Calculated properties

r²SCAN on HSE06 geometries run on monoclinic HfO2, Ti_Hf–V_O, charge -1, spin 1/2, on the O site with 3 Hf at a mean 2.08 Å, about C1 symmetry, nucleus: Hf with 6 O at 2.03 to 2.27 Å, 3.31 Å from the atom with the most spin (remark: hardly checked against measurements for such a metal; the isotropic part lacks core polarization) finished: isotropic component of the ¹⁷⁷Hf hyperfine tensor = -41.0 MHz, ¹⁷⁷Hf dipolar HFC A_dip (A∥ = A_iso + 2A_dip) = -1.79 MHz